When an interstitial sulfur atom (S_i) in Mo2C [#60] (another low-lying site, S displaces C and occupies its site, adjacent to 6 Mo (host C off the lattice sites), 0.06 Å from the nearest ideal C site) is calculated with r2SCAN, the shortest S-Mo interatomic distance is 2.25 Å.

We ran r2SCAN on interstitial Ti next to a vacancy of Co in CoSi2 [Fm-3m] (in a hole beside the vacant site) (remark: probably only metastable against splitting into two defects) and found that its Ω_rel (supercell size: 192 sites) is 9.9 Å^3, its separation between the defect atom and its nearest Si neighbour is 2.46 Å, its separation between the Ti defect and the vacancy center is 2.69 Å and its Q_Bader(Ti), defect atom is 1.23 e.

We ran HSE06 on a gold-for-zirconium substitution (Au_Zr) in monoclinic ZrO2 (charge 0, spin 1/2, about C1 symmetry, nucleus: Zr with 7 O at 2.05 to 2.29 Å, 2.12 Å from the atom with the most spin) (remark: this charge is never the stable one; the isotropic part lacks core polarization) and found that its axial hyperfine parameter b of ⁹¹Zr (defined by A∥ = a + 2b) is 0.68 MHz.

When InGaZnO4 (R3m) with La on 6.25% of the Ga sites (7.7×10²⁰ cm⁻³) (crystal with Ga and Zn in separate layers, periodic array of neutral dopants, at the undoped r2SCAN lattice, no spin-orbit coupling) is calculated with r2SCAN (remark: not checked against measurements), the conduction band velocity renormalization v/v_undoped at the nominal Fermi level for one electron per dopant (corrected for Brillouin-zone folding) is 0.98, the Bloch spectral weight of the unfolded CB where EF would lie if each dopant donated one electron is 95 %, the La character of the CB (at EF for 1 e⁻ per dopant) is 0.8 % and the replaced-atom character of the undoped conduction band at the energy corresponding to a filling of one electron per dopant is 1.0 %.